Calculated properties

Cd3SiO5 (space group P4/nmm)
functional: DFT (r2SCAN)
maximum polar LO phonon wavenumber: 1012 cm^-1

intermetallic Nd3Au3Bi4 (space group I-43d), at a temperature of 600 K
functional: r²SCAN+rVV10
lattice thermal conductivity: 0.77 W m-1 K-1
κ_L (isotopically pure): 0.79 W m-1 K-1
lattice thermal conductivity at a grain size of 100 nm: 0.60 W m-1 K-1
phononic thermal diffusivity: 0.50 mm²/s
isochoric volumetric heat capacity: 1.55 MJ/(m³ K)
heat-capacity-weighted anharmonic phonon linewidth as a percentage of frequency: 3.3